DFT results

optB88-vdW//r2SCAN+rVV10 run on amorphous HfO2 with 6.7 OH/nm², reaction C6H4N3* + H* → benzotriazole at a full inhibitor layer of benzotriazole (bound by benzotriazole + OH* → C6H4N3* + H2O; 4.2 per nm²), A = 1.19 nm² per cell (remark: r2SCAN+rVV10 missed its lab check on layers' densities and losses; one patch of a glass that a learned potential made) finished: reaction barrier = 0.36 eV, ΔE_rxn to the adsorbed products = 0.07 eV, reaction energy to the separated products = 1.45 eV, energy required to desorb the gaseous product = 1.38 eV
HSE06-D3(BJ)//r2SCAN+rVV10 run on Cl-terminated α-cristobalite SiO2(101) (4.9 Cl/nm²), reaction Cl* + Hf(MeCp)2Me(OMe) → Me* + Hf(MeCp)2Cl(OMe) (Hf(MeCp)2Me(OMe) = methoxo(methyl)bis(methylcyclopentadienyl)hafnium), A = 1.63 nm² per cell (remark: r2SCAN+rVV10 missed its lab check on barriers; a higher saddle may lie on the way) finished: reaction barrier from the adsorbed state = 1.09 eV, transition-state energy referenced to the reactants at infinite separation = 0.34 eV
rev-vdW-DF2//r2SCAN+rVV10 run on clean TiN(100) surface, reaction MoCl5 → MoCl4* + Cl* at a full inhibitor layer of benzoic acid (bound by PhCOOH → C7H5O2* + ½ H2; 5.6 per nm²), A = 1.78 nm² per cell (remark: not checked against measurements; a surface atom is drawn up, over an unknown barrier; from a constrained structure, not a true saddle; the adsorbed precursor is ionized, so this holds only at about one per cell) finished: reaction barrier from the adsorbed state = 6.33 eV